compound	symmetry	theory	result
hexagonal Gd3CuGeS7	P6_3	DFT (r2SCAN)	mean Bader basin volume (Gd) 16.6 Å³; mean Bader basin volume (Cu) 12.9 Å³; mean Bader basin volume (Ge) 11.8 Å³; mean Bader basin volume (S) 25.1 Å³
tetragonal Cs2AmF8	I4/mmm	DFT (r2SCAN)	magnetic moment 0.27 μB/atom